When cubic perovskite AgMgF₃ is calculated with r2SCAN meta-GGA, the net magnetization is 0.00 μ_B/atom.
When Ca2Pb (Pnma) is calculated with rev-vdW-DF2, the net magnetization is 0.00 μ_B/atom.
When yttrium oxide bromide (YOBr) (P4/nmm) is calculated with HSE06+D3, the net magnetization is 0.00 μ_B/atom.
We ran r2SCAN meta-GGA on MgSiO3 (P-1) and found that its net magnetization is 0.00 μ_B/atom.